Calculations on Ga2Al2N3P in Pmm2 with DFT-LDA yield a K_0 of 163 GPa.